compound & case & method & remark & length of the breaking Ni-C bond in the transition state [Å] & TS imaginary mode frequency with a frozen slab (absolute value) [cm^-1] & net charge on the adsorbate at the saddle point (Bader partitioning) [e] & ZPE(TS) − ZPE(reactant state) [eV] \\
\hline
Ni(CO)4* → Ni(CO)3* + CO* on the (110) face of NiAl, Al/Ni-terminated, with 4.3 C2H5 nm⁻² preadsorbed & A = 0.94 nm² & rev-vdW-DF2 & the layer rearranges into a higher form than its reference, and a lower one may exist & 2.37 & 45 & -1.06 & 0.00 \\